Calculated properties

We ran r²SCAN on W at the Al position in B2 RuAl in Pm-3m (on 1 of 16 sublattice sites) and found that its N(E) within ~0.4 eV of E$_{F}$ is 0.672 states/eV per atom.

When Ca3LaAl8 in R3m is calculated with r²SCAN, the N(E) within ~0.4 eV of E$_{F}$ is 0.480 states/eV per atom.